First-principles data

Crystal  Case  Theory  Remark  Energy of segregation from the centre of the film (negative if favourable) [eV per Ta]
isolated slab with 6 metal-atom layers built from bulk P42/nmc Hf0.5Zr0.5O2 in the (101) orientation  indexed on a 3.6 × 3.6 × 5.2 Å cell, Hf and Zr in alternate planes, bare, doped with 1 Ta for Hf and 1 N for O per 45 Å² cell, dopants in the outermost cation layer  one-shot HSE06 on r2SCAN+rVV10 orbitals and geometries  the same calculation in r2SCAN+rVV10 missed its lab check; the doped film is only metastable; the doped film is only metastable with the dopants in the middle  -0.503